Calculated properties

Li3UO4 in Pmmm was studied in DFT-PBEsol (remark: doubtful), where its density of states within about 0.4 eV of the Fermi level equals 0.376 states/eV per atom and its spin polarisation near the Fermi level equals 84.87 %.